Relaxed structures from a DFT study of Fe on B's site at the As core of the 30° Shockley partial in BAs (F-43m)

They can include metastable forms and reference structures, such as a clean host or a free molecule. Learned potentials proposed many of the starting structures, and made any amorphous part.

The defect in the dipole's cell (As288B287Fe, charge +1, net moment 2 μB), relaxed in r2SCAN:
576
Lattice="18.0959 -16.6167 0.8433 17.1672 16.6167 -0.6945 0 0 13.5337" pbc="T T T"
As 10.554 7.948 -0.262
B 10.556 5.849 -0.225
As 22.319 7.938 -0.156
B 12.528 8.634 -0.168
B 24.261 8.639 -0.221
B 14.584 3.107 -0.058
As 14.53 5.179 -0.114
As 20.4 5.179 -0.097
B 16.484 5.863 -0.095
B 22.34 5.876 -0.143
As 16.462 7.935 -0.109
B 18.415 8.616 -0.108
As 12.544 10.72 -0.149
As 18.415 10.682 -0.086
B 14.519 11.397 -0.091
B 20.361 11.358 -0.112
As 20.378 13.415 -0.064
As 18.511 2.415 -0.021
B 20.447 3.109 -0.048
As 14.568 13.474 -0.02
B 16.54 14.164 -0.001
As 10.941 -0.377 0.11
B 12.828 0.337 0.055
B 18.597 0.341 0.066
B 10.946 -2.466 0.233
B 22.658 -2.408 0.227
As 24.713 -5.857 0.386
B 9.057 -5.305 0.382
As 9.055 -3.284 0.362
As 26.687 -3.019 0.423
As 7.091 -5.934 0.483
B 26.683 -5.132 0.475
B 5.147 -2.569 0.524
As 5.178 -0.536 0.585
B 28.705 -2.375 0.772
B 3.337 0.31 0.803
As 34.767 -0.358 0.97
B 32.852 0.351 1.02
As 3.57 2.392 1.031
As 28.851 -0.297 1.158
B 5.59 3.029 1.161
As 5.616 5.149 1.198
B 29.117 3.184 1.296
As 29.143 5.234 1.324
B 7.597 5.848 1.341
B 25.256 5.914 1.439
As 25.241 7.963 1.442
B 9.571 8.663 1.396
As 9.659 2.371 1.518
As 27.184 2.521 1.486
As 11.573 5.181 1.501
As 23.324 5.195 1.536
As 13.52 7.95 1.54
B 21.345 8.624 1.549
As 8.148 -0.515 1.593
As 21.438 2.421 1.644
B 11.614 3.101 1.567
B 23.364 3.128 1.58
As 17.472 5.177 1.607
B 13.536 5.871 1.558
B 19.419 5.865 1.595
As 19.397 7.934 1.581
B 15.483 8.63 1.578
As 15.493 10.707 1.603
As 21.342 10.688 1.564
B 17.454 11.39 1.616
B 21.536 0.349 1.728
As 15.578 2.415 1.661
B 17.523 3.105 1.659
As 17.495 13.465 1.681
B 19.453 14.152 1.665
As 13.752 -0.356 1.794
As 19.603 -0.348 1.76
As 25.399 -0.296 1.751
B 9.96 0.313 1.757
B 15.683 0.342 1.767
As 15.796 -14.174 1.862
B 17.755 -13.479 1.853
As 17.806 -11.405 1.917
B 19.769 -10.719 1.938
B 15.871 -7.946 1.949
As 15.854 -5.875 1.933
B 17.802 -5.186 1.925
As 11.911 -3.136 1.934
As 17.755 -3.113 1.872
B 13.84 -2.43 1.878
B 19.701 -2.421 1.872
B 13.919 -10.699 1.96
As 13.924 -8.635 1.976
As 19.786 -8.641 1.96
B 21.75 -7.954 2.006
As 21.742 -5.874 1.981
B 11.947 -5.207 1.981
B 23.704 -5.174 2.042
As 23.67 -3.095 1.968
B 8.075 -2.531 2.025
B 25.621 -2.359 2.023
As 25.699 -8.665 2.149
B 10.027 -7.978 2.071
As 10.015 -5.927 2.071
As 27.679 -5.854 2.21
B 6.119 -5.235 2.198
As 6.122 -3.172 2.218
B 27.166 0.569 2.175
Fe 6.262 0.428 2.308
B 29.664 -5.192 2.375
As 29.706 -3.111 2.45
B 31.706 -2.44 2.521
As 2.385 -0.37 2.501
B 0.466 0.343 2.546
As 31.9 -0.355 2.696
B 30.023 0.349 2.78
As 30.084 2.452 2.932
As 6.667 2.521 2.982
B 28.173 5.922 3.034
B 8.654 3.109 3.142
B 26.212 3.285 3.137
As 8.623 5.186 3.08
As 26.211 5.29 3.128
As 10.569 7.974 3.123
B 10.581 5.889 3.161
B 22.347 5.875 3.239
As 22.323 7.939 3.227
B 24.268 8.634 3.161
B 12.537 8.65 3.218
As 12.547 10.733 3.239
As 12.622 2.409 3.308
As 24.329 2.457 3.276
B 14.577 3.104 3.33
B 20.455 3.108 3.334
As 14.527 5.18 3.271
As 20.406 5.178 3.285
B 16.484 5.866 3.29
As 16.465 7.94 3.274
B 18.42 8.626 3.276
As 18.426 10.7 3.298
B 14.52 11.404 3.297
B 20.379 11.389 3.275
As 20.41 13.463 3.331
B 18.618 0.342 3.445
B 24.364 0.367 3.39
As 18.518 2.415 3.361
As 14.564 13.48 3.371
B 16.535 14.168 3.39
As 18.711 -14.182 3.536
As 10.803 -0.385 3.527
As 16.684 -0.349 3.464
As 22.48 -0.338 3.458
B 12.74 0.337 3.473
B 14.851 -13.466 3.577
B 20.69 -13.493 3.564
As 14.886 -11.396 3.633
As 20.744 -11.414 3.631
B 16.837 -10.709 3.616
As 16.849 -8.636 3.637
B 18.803 -7.949 3.644
As 18.789 -5.875 3.627
B 14.873 -5.19 3.623
As 14.828 -3.119 3.573
As 20.698 -3.113 3.59
B 10.923 -2.451 3.625
B 16.766 -2.423 3.551
B 22.645 -2.408 3.613
B 22.721 -10.731 3.706
As 11.007 -8.649 3.739
As 22.74 -8.644 3.712
B 12.949 -7.95 3.677
As 12.932 -5.886 3.663
B 20.743 -5.187 3.651
As 9.001 -3.146 3.749
B 24.712 -7.952 3.807
As 24.716 -5.856 3.768
B 9.025 -5.221 3.77
As 26.703 -3.032 3.799
As 7.087 -5.923 3.865
B 26.691 -5.137 3.855
B 5.185 -2.445 3.974
B 27.227 0.564 4.001
B 28.734 -2.392 4.134
As 5.234 -0.342 4.177
B 3.339 0.352 4.236
As 34.746 -0.354 4.381
As 28.985 -0.319 4.419
B 32.822 0.352 4.432
As 3.567 2.443 4.412
B 5.565 3.194 4.545
B 29.136 3.191 4.645
As 5.597 5.239 4.594
As 27.216 2.513 4.718
As 29.15 5.237 4.696
B 7.596 5.874 4.723
B 25.254 5.916 4.849
As 25.241 7.965 4.842
B 9.572 8.672 4.782
As 9.646 2.382 4.909
As 11.57 5.178 4.888
As 23.322 5.196 4.927
B 13.534 5.868 4.945
As 13.52 7.949 4.923
B 21.343 8.622 4.93
As 21.338 10.685 4.948
As 25.526 -0.281 5.012
As 15.581 2.415 5.041
As 21.434 2.421 5.036
B 11.612 3.093 4.964
B 17.525 3.105 5.04
B 23.358 3.13 4.971
As 17.473 5.177 4.989
B 19.42 5.865 4.976
As 19.396 7.934 4.963
B 15.484 8.63 4.962
As 15.495 10.707 4.986
B 17.457 11.392 5
B 19.45 14.168 5.049
B 15.691 0.342 5.136
B 21.517 0.348 5.136
As 17.497 13.468 5.063
B 17.748 -13.476 5.241
As 13.764 -0.357 5.158
As 19.593 -0.349 5.162
B 9.786 0.315 5.222
As 15.788 -14.173 5.253
As 17.803 -11.402 5.301
B 13.923 -10.696 5.339
B 19.766 -10.714 5.321
As 19.786 -8.637 5.342
B 15.872 -7.945 5.332
As 15.855 -5.876 5.317
B 17.801 -5.187 5.309
As 11.913 -3.139 5.309
As 17.754 -3.114 5.257
As 23.683 -3.082 5.346
B 13.842 -2.431 5.255
B 19.698 -2.422 5.259
As 13.926 -8.633 5.358
B 10.026 -7.977 5.44
B 21.751 -7.948 5.389
As 10.015 -5.924 5.43
As 21.746 -5.867 5.363
B 11.949 -5.208 5.358
B 23.711 -5.166 5.423
B 25.647 -2.345 5.386
As 25.703 -8.648 5.537
B 8.034 -2.544 5.515
As 27.677 -5.846 5.598
B 6.112 -5.249 5.583
As 6.106 -3.193 5.624
B 29.658 -5.184 5.765
As 29.693 -3.099 5.847
B 31.687 -2.432 5.913
As 8.004 -0.535 5.879
As 2.364 -0.353 5.889
B 0.462 0.354 5.937
B 6.189 0.354 5.885
As 31.803 -0.34 6.112
B 29.852 0.382 6.202
As 6.526 2.414 6.216
As 30.034 2.465 6.322
B 28.179 5.908 6.413
B 8.574 3.042 6.503
B 26.273 3.115 6.508
As 8.579 5.149 6.461
As 26.246 5.198 6.503
B 10.558 5.859 6.544
As 10.556 7.956 6.506
B 24.261 8.638 6.542
B 22.34 5.875 6.623
As 22.32 7.938 6.61
B 12.53 8.638 6.6
As 12.545 10.723 6.619
B 24.514 0.379 6.738
As 12.638 2.409 6.689
As 18.512 2.414 6.745
As 24.352 2.439 6.651
B 14.586 3.107 6.713
B 20.448 3.109 6.718
As 14.532 5.181 6.655
As 20.401 5.179 6.669
B 16.486 5.867 6.674
As 16.466 7.941 6.659
B 18.42 8.625 6.66
As 18.424 10.698 6.682
B 14.519 11.399 6.677
B 20.376 11.385 6.659
As 14.567 13.476 6.748
As 20.397 13.459 6.715
As 16.667 -0.351 6.849
As 22.561 -0.338 6.819
B 12.797 0.335 6.833
B 18.598 0.341 6.831
B 16.536 14.169 6.769
As 18.711 -14.172 6.919
B 20.687 -13.468 6.945
B 16.761 -2.425 6.934
As 10.896 -0.379 6.894
B 14.826 -13.472 6.965
As 14.877 -11.399 7.018
As 20.74 -11.395 7.019
B 16.832 -10.711 7
As 16.847 -8.637 7.021
B 18.803 -7.949 7.029
As 12.928 -5.889 7.045
As 18.791 -5.874 7.011
B 14.869 -5.191 7.006
B 20.747 -5.184 7.035
As 14.823 -3.12 6.956
As 20.705 -3.109 6.972
B 10.937 -2.466 7.004
B 22.659 -2.408 6.993
B 22.711 -10.692 7.102
As 11.002 -8.651 7.118
As 22.734 -8.621 7.109
B 12.947 -7.954 7.059
B 9.052 -5.296 7.148
As 9.045 -3.271 7.133
B 24.711 -7.943 7.194
As 7.09 -5.933 7.245
As 24.714 -5.849 7.154
B 26.684 -5.127 7.243
As 26.688 -3.016 7.19
B 5.171 -2.467 7.358
B 28.705 -2.373 7.539
As 5.215 -0.364 7.525
B 3.327 0.356 7.606
As 34.75 -0.353 7.748
B 32.84 0.355 7.795
As 3.545 2.439 7.794
As 28.85 -0.296 7.924
B 5.552 3.12 7.893
As 5.597 5.199 7.955
B 29.117 3.184 8.063
As 29.143 5.233 8.089
B 7.585 5.86 8.106
B 25.257 5.909 8.202
As 25.244 7.955 8.203
B 9.568 8.664 8.164
As 9.651 2.368 8.275
As 27.183 2.521 8.253
B 11.613 3.093 8.336
B 23.364 3.126 8.346
As 11.567 5.173 8.268
As 23.325 5.192 8.301
B 13.532 5.867 8.327
As 13.517 7.947 8.307
As 19.397 7.933 8.347
B 15.481 8.63 8.346
B 21.344 8.619 8.313
As 21.341 10.682 8.329
As 15.581 2.414 8.427
As 21.438 2.42 8.41
B 17.525 3.104 8.425
As 17.473 5.176 8.374
B 19.42 5.864 8.361
As 15.492 10.707 8.37
B 17.454 11.392 8.384
As 17.492 13.468 8.448
B 19.449 14.161 8.434
As 8.086 -0.562 8.496
As 19.605 -0.349 8.526
As 25.398 -0.295 8.518
B 15.684 0.341 8.529
B 21.537 0.348 8.494
As 15.791 -14.171 8.631
B 17.749 -13.472 8.622
As 17.756 -3.114 8.638
B 13.842 -2.433 8.642
B 19.701 -2.422 8.638
As 13.753 -0.359 8.556
B 9.903 0.312 8.559
As 17.802 -11.399 8.686
B 13.919 -10.7 8.726
B 19.764 -10.71 8.709
As 13.924 -8.636 8.742
As 19.784 -8.634 8.73
B 15.872 -7.947 8.715
As 15.855 -5.877 8.699
B 11.95 -5.212 8.744
B 17.802 -5.187 8.692
As 11.914 -3.143 8.698
As 23.669 -3.092 8.736
B 10.029 -7.984 8.831
B 21.746 -7.94 8.781
As 10.019 -5.935 8.83
As 21.74 -5.866 8.754
B 23.703 -5.171 8.812
B 8.068 -2.571 8.82
B 25.621 -2.357 8.791
As 25.698 -8.657 8.919
B 27.165 0.57 8.943
As 27.678 -5.853 8.978
B 6.12 -5.259 8.961
As 6.127 -3.206 8.992
B 29.662 -5.193 9.142
As 29.703 -3.112 9.218
B 6.339 0.313 9.172
B 31.702 -2.44 9.289
As 2.37 -0.36 9.273
B 0.452 0.35 9.322
As 31.89 -0.354 9.466
B 30.016 0.35 9.55
As 6.557 2.379 9.568
As 30.081 2.454 9.7
As 8.581 5.136 9.838
B 28.173 5.92 9.799
B 8.583 3.025 9.876
B 26.211 3.285 9.904
As 26.211 5.289 9.894
B 10.556 5.853 9.925
As 10.554 7.952 9.889
B 24.272 8.616 9.922
As 24.328 2.457 10.043
As 14.527 5.177 10.037
B 22.347 5.87 10.004
As 16.464 7.938 10.041
As 22.323 7.932 9.991
B 12.527 8.637 9.984
B 18.419 8.623 10.042
As 12.541 10.724 10.005
B 20.379 11.38 10.039
As 12.625 2.402 10.072
As 18.519 2.414 10.127
B 14.578 3.102 10.095
B 20.455 3.106 10.1
As 20.405 5.176 10.052
B 16.483 5.864 10.056
As 18.425 10.696 10.063
B 14.515 11.398 10.064
As 14.559 13.476 10.137
As 20.412 13.452 10.091
As 16.689 -0.351 10.226
As 22.478 -0.337 10.226
B 12.753 0.33 10.231
B 18.621 0.341 10.209
B 24.363 0.368 10.157
B 16.528 14.166 10.155
As 18.703 -14.176 10.305
B 14.848 -13.464 10.346
B 20.68 -13.48 10.336
As 14.831 -3.121 10.338
B 16.768 -2.424 10.316
As 10.825 -0.392 10.293
As 14.885 -11.395 10.402
As 20.738 -11.406 10.403
B 16.835 -10.707 10.386
As 16.847 -8.635 10.406
B 12.949 -7.952 10.443
B 18.802 -7.948 10.416
As 12.934 -5.889 10.428
As 18.788 -5.874 10.397
B 14.874 -5.191 10.389
B 20.742 -5.184 10.423
As 20.697 -3.112 10.36
B 10.93 -2.462 10.389
B 22.644 -2.407 10.381
B 22.716 -10.726 10.477
As 11.008 -8.652 10.503
As 22.737 -8.641 10.487
As 24.715 -5.856 10.537
B 9.036 -5.252 10.531
As 9.018 -3.19 10.521
B 24.71 -7.953 10.578
As 7.095 -5.95 10.623
B 26.689 -5.138 10.623
As 26.702 -3.033 10.568
B 5.202 -2.491 10.725
As 5.338 -0.403 10.832
B 27.224 0.565 10.77
B 28.732 -2.392 10.902
B 3.406 0.331 10.949
As 34.733 -0.356 11.145
As 28.981 -0.32 11.188
B 32.813 0.352 11.199
As 3.564 2.417 11.168
B 5.567 3.085 11.266
As 5.607 5.172 11.332
B 29.135 3.192 11.414
As 27.214 2.514 11.486
As 29.149 5.238 11.464
B 7.588 5.846 11.487
B 9.566 8.66 11.549
B 25.254 5.914 11.618
As 25.242 7.961 11.611
As 9.63 2.349 11.662
B 11.601 3.082 11.719
B 23.358 3.129 11.739
As 11.562 5.164 11.651
As 23.322 5.196 11.695
B 13.528 5.861 11.709
B 19.419 5.861 11.742
As 13.515 7.942 11.689
As 19.394 7.928 11.729
B 15.48 8.625 11.728
B 21.341 8.611 11.695
As 21.337 10.67 11.712
As 25.524 -0.281 11.779
As 15.583 2.414 11.806
As 21.433 2.421 11.803
B 17.526 3.104 11.805
As 17.473 5.175 11.756
As 15.492 10.701 11.751
B 17.453 11.386 11.764
As 17.494 13.461 11.824
B 19.448 14.15 11.805
As 13.781 -0.358 11.917
As 19.592 -0.348 11.93
B 15.702 0.341 11.897
B 21.516 0.348 11.904
As 15.786 -14.173 12.021
B 17.748 -13.476 12.012
As 17.753 -3.113 12.025
B 13.848 -2.432 12.02
B 19.697 -2.421 12.027
B 9.828 0.293 11.972
As 17.802 -11.403 12.071
B 13.922 -10.696 12.107
B 19.767 -10.717 12.095
As 13.925 -8.633 12.126
As 19.786 -8.639 12.114
B 15.871 -7.945 12.1
As 15.854 -5.875 12.085
As 21.746 -5.87 12.135
B 11.952 -5.212 12.123
B 17.8 -5.186 12.078
As 11.921 -3.143 12.075
As 23.682 -3.082 12.114
B 10.029 -7.984 12.208
B 21.752 -7.953 12.162
As 10.021 -5.937 12.199
B 23.71 -5.168 12.192
B 25.646 -2.345 12.154
As 25.698 -8.667 12.301
B 6.12 -5.288 12.335
B 8.055 -2.595 12.264
As 27.674 -5.854 12.364
As 6.123 -3.254 12.365
B 29.655 -5.189 12.531
As 29.691 -3.102 12.613
As 8.072 -0.591 12.598
As 2.385 -0.372 12.618
B 6.245 0.277 12.553
B 31.685 -2.434 12.68
B 0.475 0.346 12.676
As 31.801 -0.342 12.879
B 29.851 0.382 12.97
As 6.542 2.34 12.971
As 30.033 2.465 13.09
As 8.578 5.126 13.225
B 28.178 5.91 13.183
B 8.578 3.012 13.269
B 26.272 3.117 13.277
As 26.245 5.2 13.273
As 24.351 2.44 13.419
B 24.513 0.38 13.506
As 12.636 2.408 13.452
As 16.667 -0.35 13.618
As 22.56 -0.338 13.586
As 18.718 -14.182 13.684
B 14.826 -13.473 13.733
B 20.7 -13.497 13.719
As 14.824 -3.118 13.725
As 20.704 -3.108 13.739
B 16.761 -2.424 13.702
As 14.877 -11.399 13.786
As 20.748 -11.42 13.785
B 16.832 -10.712 13.769
As 16.847 -8.637 13.789
B 12.945 -7.953 13.828
B 18.803 -7.95 13.797
As 12.927 -5.887 13.815
As 18.791 -5.874 13.779
B 14.868 -5.19 13.774
B 20.747 -5.184 13.803
B 22.727 -10.749 13.862
As 22.743 -8.655 13.871
As 11.001 -8.65 13.89
B 24.712 -7.956 13.959
